* TlBa$_2$BiS$_4$ (Cm, no. 8): r²SCAN+rVV10 density 5.59 g/cm³, cohesive energy 4.18 eV/atom
* LiSnSb (F-43m, no. 216): LDA density 6.05 g/cm³, states at Fermi level 0.09 per eV per atom
* ScCuGe (P-62m, no. 189): r²SCAN+rVV10 density 6.29 g/cm³, energy above competing phases -63 meV/atom, cohesive energy 4.86 eV/atom, states at Fermi level 0.15 per eV per atom
* Rb$_2$GeIBr$_3$ (Cm, no. 8): r²SCAN+rVV10 density 3.87 g/cm³, cohesive energy 2.99 eV/atom
* TlAu(SO$_4$)$_2$ (C2/m, no. 12): r²SCAN+rVV10 density 5.96 g/cm³, energy above competing phases -4 meV/atom, cohesive energy 4.08 eV/atom
* ZrTa$_2$Tc$_2$Os (Pmma, no. 51): r²SCAN density 14.11 g/cm³, energy above competing phases 17 meV/atom, cohesive energy 7.62 eV/atom, states at Fermi level 0.21 per eV per atom
* Zn$_3$Al$_2$Te$_6$ (R3, no. 146): r²SCAN+rVV10 density 5.15 g/cm³, energy above competing phases 19 meV/atom, cohesive energy 3.03 eV/atom
* NaBaP (P4/nmm): r²SCAN density 3.72 g/cm³, energy above competing phases 21 meV/atom, cohesive energy 3.13 eV/atom
* Li$_2$In$_3$ (P4/mmm, no. 123): r²SCAN density 5.65 g/cm³, cohesive energy 2.35 eV/atom, states at Fermi level 0.355 per eV per atom
* LaBiO$_4$ (C2/c, no. 15): r²SCAN density 7.84 g/cm³, cohesive energy 5.06 eV/atom
* TlBiTe$_2$ (thallium bismuth telluride) (R-3m, no. 166): r²SCAN+rVV10 density 7.97 g/cm³, energy above competing phases -39 meV/atom, cohesive energy 2.80 eV/atom; vs expt.: density = 8.06 g/cm³ (rhombohedral, experimental density)
* post-perovskite calcium titanium oxide, spin-paired calculation: r²SCAN density 4.12 g/cm³, cohesive energy 6.43 eV/atom; vs expt.: CaTiO3 (Pnma): density = 4.1 g/cm³ (293 K)
* Li$_5$Pt$_2$ (Ibam, no. 72): r²SCAN+rVV10 density 6.97 g/cm³, energy above competing phases 122 meV/atom, cohesive energy 3.23 eV/atom, states at Fermi level 0.30 per eV per atom
* FeZrSe (F-43m): r²SCAN density 7.68 g/cm³, energy above competing phases 573 meV/atom, cohesive energy 4.76 eV/atom
* NaNO3 (R3m): r²SCAN density 2.37 g/cm³, energy above competing phases 32 meV/atom, cohesive energy 3.85 eV/atom; vs expt.: NaNO3 (R-3c): cohesive energy = 1795.4 kJ/mol (enthalpy of atomisation at 298.15 K); NaNO3 (soda nitre, R-3c): density = 2.27 g/cm³ (specific gravity)
* TlSrBiCl$_6$ (Imm2, no. 44): r²SCAN+rVV10 density 4.63 g/cm³, cohesive energy 3.38 eV/atom